Relaxed structures from a DFT study of these cases:
- tricarbonyl(trimethylenemethane)ruthenium adsorbed on a full inhibitor layer of ethanol (bound by EtOH + OH* → C2H5O* + H2O; 3.4 per nm²) on amorphous MoO3 with 4.1 OH per nm² (a model of molybdenum's native oxide)
- the reaction O-H* + Ru(tmm)(CO)3 → O-Ru(CO)3(tmm·H)* (Ru(tmm)(CO)3 = tricarbonyl(trimethylenemethane)ruthenium) at a full inhibitor layer of ethanol (bound by EtOH + OH* → C2H5O* + H2O; 3.4 per nm²) on amorphous MoO3 with 4.1 OH per nm² (a model of molybdenum's native oxide)
- the reaction Ru(tmm)(CO)3 → Ru(tmm)(CO)2* + CO (Ru(tmm)(CO)3 = tricarbonyl(trimethylenemethane)ruthenium) at a full inhibitor layer of ethanol (bound by EtOH + OH* → C2H5O* + H2O; 3.4 per nm²) on amorphous MoO3 with 4.1 OH per nm² (a model of molybdenum's native oxide)
- the reaction [C2H5O]* + Ru(tmm)(CO)3 → [C2H5O]Ru(tmm)(CO)2* + CO (Ru(tmm)(CO)3 = tricarbonyl(trimethylenemethane)ruthenium) at a full inhibitor layer of ethanol (bound by EtOH + OH* → C2H5O* + H2O; 3.4 per nm²) on amorphous MoO3 with 4.1 OH per nm² (a model of molybdenum's native oxide)
- tricarbonyl(trimethylenemethane)ruthenium adsorbed on a full inhibitor layer of ethanol (bound by EtOH + OH* → C2H5O* + H2O; 3.4 per nm²), less one molecule per cell, on amorphous MoO3 with 4.1 OH per nm² (a model of molybdenum's native oxide)
- the reaction O-H* + Ru(tmm)(CO)3 → O-Ru(CO)3(tmm·H)* (Ru(tmm)(CO)3 = tricarbonyl(trimethylenemethane)ruthenium) at a full inhibitor layer of ethanol (bound by EtOH + OH* → C2H5O* + H2O; 3.4 per nm²), less one molecule per cell, on amorphous MoO3 with 4.1 OH per nm² (a model of molybdenum's native oxide)
- the reaction Ru(tmm)(CO)3 → Ru(tmm)(CO)2* + CO (Ru(tmm)(CO)3 = tricarbonyl(trimethylenemethane)ruthenium) at a full inhibitor layer of ethanol (bound by EtOH + OH* → C2H5O* + H2O; 3.4 per nm²), less one molecule per cell, on amorphous MoO3 with 4.1 OH per nm² (a model of molybdenum's native oxide)
- the reaction [C2H5O]* + Ru(tmm)(CO)3 → [C2H5O]Ru(tmm)(CO)2* + CO (Ru(tmm)(CO)3 = tricarbonyl(trimethylenemethane)ruthenium) at a full inhibitor layer of ethanol (bound by EtOH + OH* → C2H5O* + H2O; 3.4 per nm²), less one molecule per cell, on amorphous MoO3 with 4.1 OH per nm² (a model of molybdenum's native oxide)

They can include metastable forms and reference structures, such as a clean host or a free molecule. Learned potentials proposed many of the starting structures, and made any amorphous part.

A slab (C17H32Mo24O78Ru), relaxed in r2SCAN+rVV10 with the first 43 atoms held:
152
Lattice="13 0 0 -6.5 11.2583 0 0 0 30" pbc="T T F"
O -2.151 4.494 6
O -0.95 9.185 7.229
O 8.567 1.091 7.396
Mo -2.117 4.834 7.626
O -1.539 6.527 7.747
O 6.435 5.624 7.984
O 9.152 5.327 8.115
O -0.499 4.087 8.322
O 10.257 3.019 8.43
O 5.813 8.746 8.506
O 2.169 2.164 8.592
O 3.189 4.625 8.637
Mo -1.074 8.255 8.609
O 0.763 7.199 8.722
Mo 8.963 1.84 8.828
O 2.924 8.847 8.979
O 7.749 3.328 9.081
Mo 7.602 5.463 9.164
O -2.623 8.65 9.317
O 4.824 2.537 9.488
Mo 2.947 3.269 9.6
O 0.022 9.267 9.84
O 9.829 0.616 9.915
O -0.38 1.605 9.937
O 7.693 7.056 9.885
Mo 1.635 8.255 9.87
Mo -0.291 3.282 9.985
O -5.095 9.765 10.029
O 7.378 1.193 10.089
Mo 6.277 8.704 10.109
O -2.503 11.09 10.23
Mo 6.331 2.698 10.397
O 1.331 3.843 10.587
O 6.424 4.612 10.554
O -1.199 6.78 10.633
O 5.244 7.024 10.683
O 5.21 9.742 10.908
Mo -3.538 9.984 10.949
O 9.081 5.018 10.977
O -1.529 3.874 11.064
O 2.178 7.141 11.236
O 3.85 4.557 11.278
O 2.118 9.838 11.312
O 3.015 2.047 11.457
Mo 9.025 0.249 11.624
O 9.092 2.459 11.698
Mo 4.894 5.777 11.887
O -2.727 8.572 11.986
O 5.968 2.468 12.058
Mo 9.683 4.046 12.285
Mo -1.502 7.226 12.26
O -4.079 10.902 12.346
O 7.009 8.27 12.429
O 10.317 0.187 12.676
O 0.161 7.777 12.715
O 7.545 0.554 12.845
O -2.101 5.711 12.935
O 6.187 5.188 13.038
O 3.924 6.668 13.094
Mo 2.773 1.714 13.152
O 0.872 1.978 13.157
Mo 1.99 7.252 13.229
O 4.595 0.749 13.547
O 11.079 3.012 13.534
O 8.617 4.38 13.636
O 3.343 3.139 13.833
Mo 6.283 1.257 13.945
O 1.535 5.96 14.226
Mo 7.099 8.37 14.158
O 2.321 8.611 14.171
Mo -0.585 2.133 14.316
O -1.753 7.918 14.423
O 6.497 2.952 14.578
O -4.53 9.303 14.611
O 7.4 6.681 14.845
H -2.109 10.552 14.815
O 11.918 0.547 14.908
Mo 6.777 4.856 14.853
O 5.659 9.132 14.88
O 2.388 0.8 15.014
O 6.592 0.368 15.343
O 5.285 5.155 15.539
O -0.093 3.024 15.663
O -2.292 10.233 15.717
H -1.211 5.504 15.773
Mo -2.078 8.211 16.096
H 10.348 4.578 16.193
O 3.292 10.319 16.176
O 7.786 4.463 16.389
H 1.294 10.014 16.361
Mo -4.131 10.911 16.381
C -1.99 5.379 16.531
Mo 5.087 10.356 16.475
O -2.82 6.575 16.578
H 2.297 8.584 16.622
O -5.859 10.61 16.622
O 3.938 2.898 16.698
H 2.958 6.209 16.76
C 2.202 9.649 16.835
O -0.599 8.212 16.91
O -3.65 8.997 17.174
H 5.372 1.108 17.484
O 5.225 9.051 17.529
O 11.539 0.515 17.636
C 3.715 3.509 17.639
H 5.276 6.169 17.614
O 2.811 0.53 17.753
H 7.05 0.68 17.824
H -0.785 4.208 17.827
C 2.616 6.316 17.783
H 8.379 7.308 17.845
C -1.398 5.107 17.889
H 1.567 6.559 17.909
H 0.23 1.574 18.053
O 9.307 2.66 18.107
Mo 7.915 3.625 18.082
C 6.162 1.161 18.234
H -0.758 5.934 18.203
C -4.417 8.319 18.203
H 7.636 8.853 18.295
C 2.229 9.925 18.323
O 6.447 2.565 18.42
H 2.284 10.995 18.526
C -0.645 1.187 18.585
H -2.174 4.955 18.64
C 4.881 6.228 18.62
C 3.547 6.712 18.794
H 3.078 9.437 18.802
H 1.313 9.525 18.763
H 11.762 2.034 18.934
Ru 3.347 4.672 19.116
O 8.049 4.82 19.278
H -0.978 10.732 19.348
H 5.604 6.394 19.41
H -2.702 7.765 19.378
H -6.131 10.706 19.36
C 5.72 0.533 19.529
C -3.648 8.299 19.499
C 12.747 0.269 19.719
C 1.68 3.931 19.668
H -3.442 9.313 19.847
H 4.8 0.992 19.89
O 0.679 3.539 20.067
C 3.057 6.644 20.136
H 5.363 11.114 20.206
H 6.49 0.618 20.298
H 2.018 6.886 20.324
H -4.231 7.775 20.259
H 0.318 0.836 20.455
C 4.412 3.831 20.463
H 3.745 6.829 20.952
O 5.082 3.392 21.281

A slab (C17H32Mo24O78Ru), relaxed in r2SCAN+rVV10 with the first 43 atoms held:
152
Lattice="13 0 0 -6.5 11.2583 0 0 0 30" pbc="T T F"
O -2.151 4.494 6
O -0.95 9.185 7.229
O 8.567 1.091 7.396
Mo -2.117 4.834 7.626
O -1.539 6.527 7.747
O 6.435 5.624 7.984
O 9.152 5.327 8.115
O -0.499 4.087 8.322
O 10.257 3.019 8.43
O 5.813 8.746 8.506
O 2.169 2.164 8.592
O 3.189 4.625 8.637
Mo -1.074 8.255 8.609
O 0.763 7.199 8.722
Mo 8.963 1.84 8.828
O 2.924 8.847 8.979
O 7.749 3.328 9.081
Mo 7.602 5.463 9.164
O -2.623 8.65 9.317
O 4.824 2.537 9.488
Mo 2.947 3.269 9.6
O 0.022 9.267 9.84
O 9.829 0.616 9.915
O -0.38 1.605 9.937
O 7.693 7.056 9.885
Mo 1.635 8.255 9.87
Mo -0.291 3.282 9.985
O -5.095 9.765 10.029
O 7.378 1.193 10.089
Mo 6.277 8.704 10.109
O -2.503 11.09 10.23
Mo 6.331 2.698 10.397
O 1.331 3.843 10.587
O 6.424 4.612 10.554
O -1.199 6.78 10.633
O 5.244 7.024 10.683
O 5.21 9.742 10.908
Mo -3.538 9.984 10.949
O 9.081 5.018 10.977
O -1.529 3.874 11.064
O 2.178 7.141 11.236
O 3.85 4.557 11.278
O 2.118 9.838 11.312
O 3.035 2.051 11.459
Mo 9.017 0.25 11.627
O 9.081 2.459 11.708
Mo 4.902 5.772 11.883
O -2.73 8.572 11.981
O 5.971 2.454 12.056
Mo 9.682 4.046 12.287
Mo -1.504 7.229 12.259
O -4.073 10.91 12.346
O 7.027 8.276 12.418
O 10.314 0.187 12.67
O 0.161 7.763 12.724
O 7.549 0.539 12.887
O -2.104 5.72 12.939
O 6.207 5.203 13.029
O 0.9 2.037 13.134
O 3.928 6.646 13.095
Mo 2.792 1.72 13.154
Mo 1.983 7.197 13.22
O 11.089 3.03 13.524
O 4.606 0.74 13.575
O 8.627 4.39 13.642
O 3.386 3.133 13.84
Mo 6.29 1.263 13.978
Mo 7.106 8.376 14.147
O 1.523 5.873 14.172
O 2.327 8.527 14.196
Mo -0.556 2.166 14.293
O -1.77 7.956 14.411
O 6.508 2.975 14.556
O -4.53 9.313 14.61
O 11.97 0.559 14.834
Mo 6.78 4.868 14.848
O 7.405 6.691 14.843
H -2.132 10.61 14.832
O 5.658 9.132 14.858
O 2.354 0.818 15.012
O 6.583 0.443 15.422
O 5.28 5.163 15.52
O -0.09 3.035 15.663
H -1.25 5.547 15.728
O -2.318 10.272 15.728
H 1.317 9.847 15.988
O 3.278 10.394 15.991
Mo -2.1 8.254 16.082
H 10.324 4.617 16.188
O 7.778 4.478 16.394
Mo 5.052 10.401 16.405
Mo -4.165 10.936 16.389
C -2.012 5.425 16.505
H 2.95 6.132 16.525
O -2.847 6.617 16.561
C 2.176 9.735 16.641
O -5.894 10.609 16.62
O 4.07 2.844 16.734
H 2.427 8.677 16.721
O -0.619 8.243 16.892
O -3.67 9.033 17.18
O 11.482 0.586 17.532
H 5.202 6.224 17.539
C 2.533 6.28 17.514
O 5.085 9.125 17.5
C 3.743 3.509 17.605
H 1.47 6.487 17.554
O 2.748 0.567 17.76
H -0.773 4.267 17.776
H 8.353 7.344 17.841
H 8.339 0.187 17.89
C -1.387 5.164 17.85
H 0.186 1.586 18.032
C 1.939 10.364 17.991
H 6.146 0.841 18.113
Mo 7.936 3.78 18.144
H -0.743 5.995 18.145
O 9.314 2.802 18.231
C -4.438 8.351 18.204
H 7.618 8.89 18.303
H 1.016 9.955 18.405
C 12.272 1.234 18.521
C 4.735 6.322 18.51
O 6.45 2.812 18.613
H -2.144 5.013 18.621
C 3.376 6.765 18.562
H 2.759 10.151 18.681
H 11.693 2.103 18.837
C 5.994 1.497 18.973
Ru 3.229 4.737 18.988
H 4.919 1.59 19.144
O 8.137 5.076 19.221
H 5.393 6.563 19.336
H -2.728 7.773 19.372
H 6.682 10.722 19.353
C 1.574 3.959 19.53
C -3.666 8.318 19.498
C 12.575 0.309 19.677
H -3.448 9.329 19.848
C 2.795 6.754 19.869
H 7.788 0.952 20.04
O 0.598 3.545 19.966
H 1.736 6.96 19.97
H 5.154 11.189 20.122
C 6.711 1.01 20.209
H -4.252 7.798 20.257
H 0.128 0.861 20.438
C 4.224 4.012 20.441
H 6.353 0.011 20.464
H 3.415 7.011 20.719
H 6.517 1.674 21.05
O 4.846 3.628 21.325

A slab (C10H26Mo24O75), relaxed in r2SCAN+rVV10 with the first 43 atoms held:
135
Lattice="13 0 0 -6.5 11.2583 0 0 0 27.5" pbc="T T F"
O -2.151 4.494 6
O -0.95 9.185 7.229
O 8.567 1.091 7.396
Mo -2.117 4.834 7.626
O -1.539 6.527 7.747
O 6.435 5.624 7.984
O 9.152 5.327 8.115
O -0.499 4.087 8.322
O 10.257 3.019 8.43
O 5.813 8.746 8.506
O 2.169 2.164 8.592
O 3.189 4.625 8.637
Mo -1.074 8.255 8.609
O 0.763 7.199 8.722
Mo 8.963 1.84 8.828
O 2.924 8.847 8.979
O 7.749 3.328 9.081
Mo 7.602 5.463 9.164
O -2.623 8.65 9.317
O 4.824 2.537 9.488
Mo 2.947 3.269 9.6
O 0.022 9.267 9.84
O 9.829 0.616 9.915
O -0.38 1.605 9.937
O 7.693 7.056 9.885
Mo 1.635 8.255 9.87
Mo -0.291 3.282 9.985
O -5.095 9.765 10.029
O 7.378 1.193 10.089
Mo 6.277 8.704 10.109
O -2.503 11.09 10.23
Mo 6.331 2.698 10.397
O 1.331 3.843 10.587
O 6.424 4.612 10.554
O -1.199 6.78 10.633
O 5.244 7.024 10.683
O 5.21 9.742 10.907
Mo -3.538 9.984 10.949
O 9.081 5.018 10.977
O -1.529 3.874 11.064
O 2.178 7.141 11.236
O 3.85 4.557 11.278
O 2.118 9.838 11.312
O 3.017 2.054 11.46
Mo 9.033 0.246 11.63
O 9.083 2.454 11.707
Mo 4.896 5.772 11.886
O -2.733 8.571 11.973
O 5.973 2.459 12.06
Mo 9.675 4.045 12.288
Mo -1.506 7.228 12.259
O 7.031 8.29 12.427
O -4.077 10.899 12.353
O 10.323 0.176 12.685
O 0.157 7.773 12.721
O 7.55 0.53 12.857
O -2.106 5.718 12.938
Mo 2.742 1.695 13.142
O 0.846 1.969 13.116
O 6.155 5.152 13.066
O 3.929 6.663 13.087
Mo 1.979 7.216 13.223
O 11.059 3.026 13.527
O 4.592 0.745 13.563
O 8.605 4.398 13.625
O 3.321 3.09 13.879
Mo 6.289 1.234 13.956
O 1.522 5.887 14.164
Mo 7.079 8.397 14.157
O 2.324 8.541 14.206
Mo -0.573 2.207 14.318
O -1.78 7.964 14.398
O 6.539 2.923 14.597
O -4.501 9.229 14.658
O 5.664 9.263 14.826
H -2.155 10.636 14.794
Mo 6.757 4.835 14.866
O 7.244 6.709 14.855
O 2.292 0.758 14.974
O 11.938 0.695 15.072
O 6.581 0.358 15.366
O -0.023 3.217 15.554
O 5.299 5.013 15.652
H -1.211 5.612 15.733
O -2.318 10.305 15.699
H 1.37 9.744 16.006
Mo -2.072 8.294 16.071
O 3.302 10.37 16.099
O 7.905 4.551 16.33
H -2.597 4.663 16.255
Mo -4.157 10.94 16.397
C -1.939 5.489 16.539
Mo 5.078 10.307 16.5
O -2.801 6.663 16.605
C 2.179 9.727 16.728
O -5.863 10.541 16.689
O -0.573 8.302 16.835
H 2.462 8.689 16.923
O -3.575 9.107 17.248
H 6.186 1.628 17.413
O 5.062 8.909 17.432
H -0.008 1.757 17.559
O 2.767 0.676 17.693
H 8.137 0.264 17.778
O 11.535 0.337 17.807
H 4.639 2.378 17.848
H -0.593 4.401 17.768
C -1.256 5.262 17.864
H 8.398 7.473 17.97
C 1.811 10.468 17.991
Mo 7.955 3.942 18.114
H -0.643 6.124 18.131
C 5.628 2.11 18.223
O 9.078 2.675 18.22
C -0.728 1.436 18.317
C -4.283 8.452 18.332
H 0.894 10.029 18.387
H 11.546 2.24 18.466
H -5.167 9.055 18.543
O 6.266 3.362 18.573
H -1.981 5.078 18.658
H 2.596 10.393 18.746
H 5.045 0.288 19.151
O 8.42 5.189 19.163
H -2.507 7.724 19.303
H 0.68 0.257 19.442
C 5.543 1.217 19.434
C -3.387 8.326 19.537
C -0.043 1.057 19.61
H 6.538 0.979 19.811
H -3.066 9.308 19.889
H 0.496 1.923 19.999
H 4.963 1.694 20.224
H -3.929 7.822 20.338
H 12.229 0.734 20.355

A slab (C17H32Mo24O78Ru), relaxed in r2SCAN+rVV10 with the first 43 atoms held:
152
Lattice="13 0 0 -6.5 11.2583 0 0 0 30" pbc="T T F"
O -2.151 4.494 6
O -0.95 9.185 7.229
O 8.567 1.091 7.396
Mo -2.117 4.834 7.626
O -1.539 6.527 7.747
O 6.435 5.624 7.984
O 9.152 5.327 8.115
O -0.499 4.087 8.322
O 10.257 3.019 8.43
O 5.813 8.746 8.506
O 2.169 2.164 8.592
O 3.189 4.625 8.637
Mo -1.074 8.255 8.609
O 0.763 7.199 8.722
Mo 8.963 1.84 8.828
O 2.924 8.847 8.979
O 7.749 3.328 9.081
Mo 7.602 5.463 9.164
O -2.623 8.65 9.317
O 4.824 2.537 9.488
Mo 2.947 3.269 9.6
O 0.022 9.267 9.84
O 9.829 0.616 9.915
O -0.38 1.605 9.937
O 7.693 7.056 9.885
Mo 1.635 8.255 9.87
Mo -0.291 3.282 9.985
O -5.095 9.765 10.029
O 7.378 1.193 10.089
Mo 6.277 8.704 10.109
O -2.503 11.09 10.23
Mo 6.331 2.698 10.397
O 1.331 3.843 10.587
O 6.424 4.612 10.554
O -1.199 6.78 10.633
O 5.244 7.024 10.683
O 5.21 9.742 10.908
Mo -3.538 9.984 10.949
O 9.081 5.018 10.977
O -1.529 3.874 11.064
O 2.178 7.141 11.236
O 3.85 4.557 11.278
O 2.118 9.838 11.312
O 3.024 2.062 11.443
Mo 9.016 0.255 11.616
O 9.081 2.456 11.691
Mo 4.868 5.796 11.894
O -2.722 8.569 12.012
O 5.994 2.471 12.061
Mo 9.679 4.04 12.288
Mo -1.5 7.225 12.26
O -4.098 10.902 12.333
O 7.076 8.309 12.442
O 10.359 0.198 12.609
O 0.161 7.825 12.671
O 7.584 0.537 12.928
O -2.105 5.702 12.924
O 6.186 5.225 13.007
Mo 2.767 1.702 13.129
O 0.875 1.973 13.113
O 3.896 6.69 13.102
Mo 1.972 7.304 13.228
O 4.592 0.767 13.442
O 11.062 2.97 13.542
O 8.609 4.358 13.645
Mo 6.235 1.247 13.936
O 3.325 3.105 13.878
O 1.49 6.037 14.241
Mo 7.221 8.352 14.171
O 2.28 8.679 14.162
Mo -0.518 2.22 14.336
H 9.83 0.138 14.533
O -1.603 7.817 14.505
O 6.452 2.972 14.556
O -4.348 9.183 14.645
Mo 6.726 4.842 14.835
O 7.419 6.645 14.827
O 2.405 0.724 14.944
O 5.847 9.177 14.954
O 12.129 0.709 15.15
O 6.443 0.458 15.41
H -2.216 5.174 15.406
H 1.911 10.817 15.414
C 9.378 0.047 15.517
H 8.864 2.125 15.478
O 0.036 3.292 15.526
O 5.214 5.167 15.456
O -2.18 10.16 15.779
Mo -1.892 8.329 16.128
C 9.275 1.403 16.188
O 3.304 7.21 16.33
O 3.687 10.409 16.259
Mo -3.866 10.869 16.317
C -1.946 5.509 16.412
H -0.868 5.717 16.397
H 10.26 1.761 16.484
O 7.615 4.518 16.477
H 3.09 4.519 16.603
O -2.686 6.713 16.691
Mo 5.458 10.224 16.711
O -5.632 10.468 16.697
H 4.808 2.76 17.002
C 2.446 7.529 16.997
O -0.381 8.323 17.012
H 8.636 1.394 17.071
H 2.328 3.036 17.178
H 9.748 4.036 17.281
O -3.478 9.001 17.327
H -1.531 3.688 17.449
C 3 3.848 17.456
C -2.278 4.48 17.47
O 3.055 0.619 17.606
H 7.7 8.045 17.559
O 5.346 8.824 17.641
H -0.528 10.961 17.582
H -0.15 2.082 17.689
C 4.338 3.276 17.847
H 1.842 10.799 17.89
O 11.906 0.29 18.012
C -4.4 8.26 18.143
Mo 7.05 4.25 18.265
H 2.569 4.383 18.302
O 5.205 4.352 18.297
H -3.935 7.311 18.392
Ru 1.183 7.967 18.412
C -0.233 1.32 18.472
H -2.28 4.929 18.463
H 0.764 0.893 18.623
C -0.712 10.71 18.625
H 4.251 2.566 18.672
C 1.726 10.149 18.744
H -1.662 10.186 18.721
O 7.517 2.701 18.782
C 0.522 6.2 18.759
O 0.205 5.167 19.123
H 5.704 0.396 19.174
H -5.244 9.97 19.179
O 7.694 5.412 19.315
C 0.421 9.97 19.25
C -4.74 9.03 19.399
H 2.596 10.09 19.389
H 11.215 2.307 19.598
C 2.574 7.636 19.589
C -0.789 1.89 19.757
H 7.596 8.417 20.011
H -3.838 9.245 19.977
H -0.136 2.684 20.12
C 0.16 8.95 20.192
O 3.431 7.428 20.313
H -0.876 8.725 20.418
H 12.146 1.114 20.521
H 0.857 8.749 20.997

A slab (C17H32Mo24O78Ru), relaxed in r2SCAN+rVV10 with the first 43 atoms held:
152
Lattice="13 0 0 -6.5 11.2583 0 0 0 30" pbc="T T F"
O -2.151 4.494 6
O -0.95 9.185 7.229
O 8.567 1.091 7.396
Mo -2.117 4.834 7.626
O -1.539 6.527 7.747
O 6.435 5.624 7.984
O 9.152 5.327 8.115
O -0.499 4.087 8.322
O 10.257 3.019 8.43
O 5.813 8.746 8.506
O 2.169 2.164 8.592
O 3.189 4.625 8.637
Mo -1.074 8.255 8.609
O 0.763 7.199 8.722
Mo 8.963 1.84 8.828
O 2.924 8.847 8.979
O 7.749 3.328 9.081
Mo 7.602 5.463 9.164
O -2.623 8.65 9.317
O 4.824 2.537 9.488
Mo 2.947 3.269 9.6
O 0.022 9.267 9.84
O 9.829 0.616 9.915
O -0.38 1.605 9.937
O 7.693 7.056 9.885
Mo 1.635 8.255 9.87
Mo -0.291 3.282 9.985
O -5.095 9.765 10.029
O 7.378 1.193 10.089
Mo 6.277 8.704 10.109
O -2.503 11.09 10.23
Mo 6.331 2.698 10.397
O 1.331 3.843 10.587
O 6.424 4.612 10.554
O -1.199 6.78 10.633
O 5.244 7.024 10.683
O 5.21 9.742 10.908
Mo -3.538 9.984 10.949
O 9.081 5.018 10.977
O -1.529 3.874 11.064
O 2.178 7.141 11.236
O 3.85 4.557 11.278
O 2.118 9.838 11.312
O 3.019 2.063 11.445
Mo 9.02 0.254 11.618
O 9.076 2.455 11.687
Mo 4.871 5.795 11.889
O -2.716 8.573 12.021
O 5.993 2.476 12.062
Mo 9.675 4.037 12.29
Mo -1.503 7.22 12.259
O -4.098 10.906 12.329
O 7.064 8.285 12.429
O 10.355 0.197 12.623
O 0.152 7.81 12.697
O 7.581 0.533 12.914
O -2.108 5.703 12.927
O 6.198 5.234 13.004
Mo 2.767 1.71 13.134
O 0.879 1.987 13.142
O 3.903 6.687 13.099
Mo 1.976 7.29 13.23
O 4.596 0.77 13.444
O 11.05 2.958 13.536
O 8.609 4.354 13.648
Mo 6.241 1.251 13.926
O 3.338 3.113 13.874
O 1.514 6.015 14.241
Mo 7.226 8.344 14.156
O 2.288 8.66 14.167
Mo -0.528 2.237 14.356
O 6.445 2.979 14.546
O -1.625 7.788 14.571
O -4.353 9.203 14.587
H 3.293 11.252 14.558
Mo 6.701 4.843 14.831
O 7.427 6.64 14.847
O 5.858 9.174 14.943
O 2.423 0.739 14.957
O 12.144 0.733 15.194
O 6.474 0.473 15.401
O 5.183 5.166 15.437
H 8.929 2.021 15.457
O -0.007 3.341 15.529
H -2.128 5.368 15.503
H 1.92 10.675 15.512
C 2.882 11.183 15.563
O -2.117 10.194 15.717
C 9.276 1.298 16.2
Mo -1.632 8.408 16.174
H 9.382 5.922 16.281
O 3.457 7.231 16.3
O 3.743 10.332 16.298
Mo -3.805 10.831 16.274
H 10.255 1.627 16.545
O 7.562 4.501 16.49
C -2.584 5.621 16.468
H 3.027 4.516 16.679
Mo 5.525 10.178 16.736
O -5.568 10.396 16.681
O -0.033 8.67 16.848
H 4.789 2.76 16.944
H 8.585 1.324 17.043
O -1.874 6.742 17.003
C 2.639 7.608 16.986
H 2.316 2.967 17.133
H 9.87 3.653 17.067
O -3.347 8.902 17.211
C -2.516 4.471 17.44
C 2.962 3.777 17.477
H -1.495 4.11 17.539
H 7.865 7.91 17.488
O 3.1 0.526 17.61
H -0.281 2.088 17.554
H -0.121 11.164 17.618
O 5.444 8.776 17.665
C 4.319 3.222 17.821
O 11.977 0.236 18.041
C -4.218 8.121 18.047
H 2.248 10.894 18.239
Mo 7.01 4.242 18.277
O 5.165 4.302 18.302
H -3.72 7.177 18.262
C -0.261 1.382 18.39
H 2.51 4.227 18.362
H 10.116 4.768 18.426
Ru 1.34 8.069 18.353
H 0.778 1.063 18.537
C 0.539 6.326 18.509
H 4.265 2.474 18.613
H -1.402 10.426 18.614
C -0.411 10.881 18.628
O 7.53 2.718 18.819
O 0.186 5.29 18.823
C 1.972 10.167 18.988
H -5.039 9.798 19.14
H 6.023 0.544 19.217
O 7.623 5.448 19.298
C -4.527 8.854 19.331
C 0.604 10.025 19.309
H 11.124 2.292 19.487
C -0.839 1.991 19.647
C 2.606 7.529 19.593
H 2.737 9.976 19.732
H -0.264 2.874 19.927
H 7.826 8.226 19.945
H -3.611 9.061 19.888
C 0.183 8.941 20.109
H -0.882 8.759 20.198
O 3.389 7.185 20.35
H 12.193 1.276 20.47
H 0.775 8.614 20.956

A slab (C10H26Mo24O75), relaxed in r2SCAN+rVV10 with the first 43 atoms held:
135
Lattice="13 0 0 -6.5 11.2583 0 0 0 27.5" pbc="T T F"
O -2.151 4.494 6
O -0.95 9.185 7.229
O 8.567 1.091 7.396
Mo -2.117 4.834 7.626
O -1.539 6.527 7.747
O 6.435 5.624 7.984
O 9.152 5.327 8.115
O -0.499 4.087 8.322
O 10.257 3.019 8.43
O 5.813 8.746 8.506
O 2.169 2.164 8.592
O 3.189 4.625 8.637
Mo -1.074 8.255 8.609
O 0.763 7.199 8.722
Mo 8.963 1.84 8.828
O 2.924 8.847 8.979
O 7.749 3.328 9.081
Mo 7.602 5.463 9.164
O -2.623 8.65 9.317
O 4.824 2.537 9.488
Mo 2.947 3.269 9.6
O 0.022 9.267 9.84
O 9.829 0.616 9.915
O -0.38 1.605 9.937
O 7.693 7.056 9.885
Mo 1.635 8.255 9.87
Mo -0.291 3.282 9.985
O -5.095 9.765 10.029
O 7.378 1.193 10.089
Mo 6.277 8.704 10.109
O -2.503 11.09 10.23
Mo 6.331 2.698 10.397
O 1.331 3.843 10.587
O 6.424 4.612 10.554
O -1.199 6.78 10.633
O 5.244 7.024 10.683
O 5.21 9.742 10.907
Mo -3.538 9.984 10.949
O 9.081 5.018 10.977
O -1.529 3.874 11.064
O 2.178 7.141 11.236
O 3.85 4.557 11.278
O 2.118 9.838 11.312
O 3.01 2.067 11.46
Mo 9.032 0.248 11.632
O 9.089 2.444 11.685
Mo 4.898 5.771 11.889
O -2.738 8.56 11.98
O 6.001 2.478 12.064
Mo 9.683 4.034 12.272
Mo -1.523 7.209 12.263
O -4.084 10.905 12.34
O 7.031 8.279 12.409
O 10.327 0.181 12.68
O 0.13 7.764 12.754
O 7.559 0.534 12.89
O -2.1 5.673 12.91
Mo 2.738 1.707 13.144
O 0.835 1.927 13.118
O 6.14 5.15 13.095
O 3.922 6.664 13.079
Mo 1.966 7.21 13.223
O 4.596 0.841 13.481
O 11.052 3.008 13.524
O 8.597 4.382 13.598
Mo 6.266 1.241 13.95
O 3.254 3.127 13.882
Mo 7.11 8.401 14.136
O 1.528 5.87 14.156
O 2.32 8.524 14.217
Mo -0.58 2.182 14.31
O -1.902 7.803 14.429
O 6.57 2.904 14.603
O -4.488 9.283 14.59
O 7.328 6.709 14.84
O 5.686 9.231 14.825
Mo 6.844 4.843 14.86
O 2.381 0.738 14.987
O 11.937 0.658 15.042
O 6.42 0.31 15.378
O -0.018 3.174 15.555
H -1.417 10.733 15.722
O 5.438 4.99 15.752
H -1.037 5.588 15.832
O -2.229 10.185 15.865
H 1.4 9.781 15.988
Mo -2.035 8.174 16.113
O 3.329 10.408 16.102
O 8.088 4.517 16.235
Mo -4.103 10.865 16.365
H -2.325 4.559 16.454
Mo 5.109 10.312 16.491
O -5.831 10.528 16.641
C -1.704 5.427 16.685
O -0.468 8.259 16.729
C 2.196 9.782 16.725
O -2.631 6.545 16.814
H 4.932 2.244 16.941
H 2.474 8.747 16.948
O -3.679 8.92 17.161
O 5.065 8.913 17.423
H 0.124 1.707 17.59
H 8.252 7.202 17.596
H 8.074 0.328 17.725
O 2.817 0.559 17.692
O 11.599 0.355 17.787
H -0.215 4.439 17.834
O 6.722 2.454 17.891
C 5.306 2.219 17.97
Mo 7.94 3.825 17.989
C -0.926 5.256 17.964
C -4.558 8.177 18.045
C 1.806 10.549 17.966
H 7.5 8.725 18.093
H -0.361 6.161 18.195
C -0.605 1.392 18.341
H 5.19 1.204 18.351
H 4.688 4.237 18.417
H 0.91 10.084 18.384
H 11.712 2.225 18.53
O 9.435 3.207 18.5
H 2.597 10.525 18.718
C 4.596 3.231 18.83
H -1.593 5.02 18.794
H 3.538 2.97 18.866
O 7.453 5.051 19.05
H 0.744 0.09 19.4
H -2.991 7.491 19.35
C -3.928 8.046 19.409
C 0.067 0.918 19.609
H 4.992 3.23 19.846
H -3.734 9.029 19.842
H 0.652 1.737 20.033
H 8.395 7.498 20.066
H 12.327 0.602 20.345
